Simulation summary

HSE06 ΔSCF on r2SCAN geometries gives O on P's site next to Zn on Ga's site in zinc-blende GaP (F-43m) (charge 0, atom: P with 1 Zn at 2.29 Å and 3 Ga at 2.34 to 2.36 Å, 2.3 Å from the defect) (remark: such values missed their lab check, which had only other elements; one k-point can split like atoms by about 0.3 eV) a core-level P 2p binding-energy shift (relative to the perfect crystal) of -0.26 eV.